crystal & case & functional & remark & log10 of the reaction probability per collision from the gas (300 °C, if the layer doesn't block it) \\
\hline
HCHO* → HCO* + H* on Ru(0001) precovered with 2.9 CH2CHCH2/nm² & periodic surface cell of 1.02 square nanometres & harmonic transition-state theory on optB88-vdW//rev-vdW-DF2 & the same calculation in rev-vdW-DF2 missed its lab check on clean surfaces' barriers; any barrier to entering the layer is left out & 0.0 \\